First-principles data

compound & symmetry & case & functional & result \\
\hline
Ba$_{3}$MgY$_{3}$Se$_{8}$ & R$\bar{3}$m, #166 & $\mathrm{Te_{Se}}$ (6-fold site), substitution level 1/16 & r2SCAN & lattice parameter a 8.427 Å; unit-cell edge length c 22.53 Å; average distance from the impurity site to the 6 nearest atoms 3.161 Å; volumetric strain based on volume per atom 1.660 % \\
TiPd$_{2}$Sn & - & (110)-oriented slab, ≈9-Å-thick layer & LDA & density of states within about 0.2 eV of the Fermi energy 0.914 states/eV per atom \\
ilmenite-type zinc metasilicate & - & $\mathrm{Ge_{Zn}}$, substitution level 1/8 & AM05 & substitution energy E$_{sub}$ 2.32 eV \\
HfZr$_{2}$Au$_{2}$NiAl$_{3}$ & Amm2, #38 & - & PBEsol+DMFT & highest long-lived on-site d-electron moment in the paramagnetic (PM) phase 0.027 Bohr magnetons; highest instantaneous on-site magnetic moment of the d electrons 1.011 Bohr magnetons; mass enhancement m*/m 1.016 \\
RbVOBr$_{4}$ & C2, #5 & - & TPSSh & calculated HOMO-LUMO gap 1.597 eV \\
Ti$_{2}$Co$_{3}$NiGe$_{4}$ & C222, #21 & - & r2SCAN+rVV10 & ΔE$_{f}$ -0.26 eV atom⁻¹ \\
double perovskite Ba$_{2}$LuBiO$_{6}$ & - & $\mathrm{V_{O}}^{0}$, 30-atom supercell, referenced to the pure elements & r2SCAN+D3(BJ) & defect formation enthalpy ΔH$_{f}$ 2.83 eV \\
Hf$_{2}$TaAu & P4/mmm, #123 & (110)-oriented surface, film thickness 7.1 Å & HSE06 & density of states within about 0.2 eV of the Fermi energy 0.650 states/eV per atom \\